| formula | space group | theory | magnetic moment [Bohr magnetons per atom] |
|---|---|---|---|
| HgSi$_{18}$C$_{18}$ | No. 164 | r2SCAN | 0.00 |
| NaBa4Y2B8O18Cl3 | P42nm | r2SCAN | 0.00 |
| Be2NiO3 | P42/mmc | HSEsol | 0.00 |
| HfTi$_3$Nb$_2$Mo$_2$ | No. 160 | r2SCAN | 0.00 |
| Li$_5$Nb$_5$WO$_{18}$ | No. 143 | r2SCANh | 0.00 |
| LaYTi$_2$O$_5$S$_2$ | No. 107 | r2SCAN | 0.00 |
| BaCa$_2$Cd$_6$P$_6$ | No. 162 | r2SCAN | 0.00 |
| KAsP2O7 | C2/c | r2SCAN | 0.00 |
| CuTaSe$_2$ | No. 186 | r2SCAN | 0.00 |
| TlPbTiTaS$_6$ | No. 11 | r2SCAN | 0.00 |
| CsMgH$_3$ | No. 59 | r2SCAN | 0.00 |
| KNa2PO4 | P21/c | r2SCAN | 0.00 |
| AlVO$_4$ | No. 35 | r2SCAN+U | 0.00 |
| LiMoOCl2F3 | P-1 | r2SCAN+rVV10 | 0.00 |
| LiSr$_4$CeCd$_4$As$_7$ | No. 194 | r2SCAN | 0.00 |
| Sc$_2$PdB$_3$C$_3$Bi | No. 174 | r2SCAN | 0.00 |
| Mo$_4$BP$_3$ | No. 194 | PBEsol | 0.00 |
| Sc$_3$AgO | No. 221 | r2SCAN | 0.00 |
| NbRuB | No. 51 | r2SCAN | 0.00 |
| LaInSb2 | Pnma | r2SCAN | 0.00 |
| RbSbO$_2$ | No. 15 | r2SCAN+rVV10 | 0.00 |
| LaGe5 | Immm | PBEsol | 0.00 |
| hexagonal barium nickelate | P6_3cm, no. 185 | LDA | 0.00 |
| ZrTiTe | No. 62 | vdW-DF-cx | 0.00 |